Computed values

YVFe2 in P4/mmm was studied in DFT (r2SCAN), where its interband ε2 (3 eV) equals 13 and its interband ε2 (5 eV) equals 7.7. Within DFT (r2SCAN), Mg<sub>2</sub>Zn<sub>11</sub> in Pm-3 is found to have an interband ε2 (3 eV) of 15 and an interband ε2 (5 eV) of 2.1. Within DFT (r2SCAN), MoW in Imma is found to have an interband ε2 (3 eV) of 24 and an interband ε2 (5 eV) of 27. NaCl-type NdP was studied in DFT (r2SCAN), where its interband ε2 (0.5 eV) equals 5.3, its interband ε2 (0.75 eV) equals 12, its interband ε2 (1 eV) equals 11, its interband ε2 (1.25 eV) equals 11, its interband ε2 (1.5 eV) equals 11 and its interband ε2 (2 eV) equals 8.7.